When the silyl-transfer reaction SiH(CH₃)₃ + SiH₄ → CH₃SiH(CH₃)SiH₃ + CH₄ in the gas phase is calculated with PW6B95-D3(BJ)//ωB97X-D3(BJ) (remark: not checked against measurements), the enthalpy of reaction at 298 K is -1.8 kJ mol⁻¹. When (CH)_S in free-standing monolayer 2H-WS₂ is calculated with dielectric-dependent range-separated hybrid r²SCAN (remark: such values missed their lab check), the (0/−1) defect level above the top of the valence band is 0.91 eV, the (0/−1) defect level below the bottom of the conduction band is 2.02 eV and the (0/-1) charge transition level relative to the vacuum level is -5.52 eV. We ran r²SCAN+rVV10 on the band of the antisymmetric Si-Cl stretch of Cl bonded to Si (2 modes per cell) at the reacting site after the step SiCl2(g) + Cl* → SiCl3* (at a surface Ge atom next to Ge) on chlorine-terminated Si(001) 2×1 surface (2.4 nm² cell) (remark: the product may have lower forms) and found that its bond length averaged over the stretching bonds is 2.030 Å and its axial component of the bond's Cartesian interatomic force constant is 15.8 eV/Å². When a (111) slab in vacuum with 5 cation layers cleaved from bulk cubic ZrO₂ (space group P-43m) (with 2 × (O replaced by 2 F) on each face per 45 Å² cell) is calculated with r²SCAN+rVV10 (remark: not checked against measurements; the film left that phase as it relaxed, and what it became depends on the search; the bare film was held to its symmetry), the substitution energy per O replaced with 2 F, relative to the clean slab, with HF as reactant and H₂O as by-product (negative if exothermic) is -2.320 eV. When the Ru monomer on a monolayer of Co strained pseudomorphically to Rh(111) is calculated with RPBE (remark: not checked against measurements; it's partly embedded in the top layer; functionals disagree on its spin; the added element's arrangement is assumed), the lowest hopping diffusion barrier is 0.048 eV. We ran vdW-DF2 on SiH₃Cl adsorbed on the clean Ir(111) surface (coverage 0.98 per nm², reacted: split into SiCl (on Ir) and 3 × H (on Ir), 3 Si-H bonds opened) and found that its shortest Si(adsorbate)-Ir(surface) bond length is 2.32 Å. We ran ωB97M-V//r²SCAN+rVV10 on W(CO)6 adsorbed on a full inhibitor layer of (dimethylamino)trimethylsilane (bound by SiMe3(NMe2) + H* → SiC3H9* + C2H7N; 2.8 per nm²), less one molecule per cell, on amorphous SiO2 with 4.1 OH per nm² (1.45 nm² cell) (remark: not checked against measurements; one patch of a glass that a learned potential made; the slab has a lower form) and found that its molecular ΔE_ads (negative for binding) is -0.67 eV. When the gas-phase reaction [Ir(CO)4]2 → 2 Ir(CO)4 is calculated with r²SCAN-D4//PBE0-D3(BJ) (remark: not checked against measurements; the dimer is a loose pair), the dissociation enthalpy ΔH at 298 K is 171.0 kJ mol⁻¹.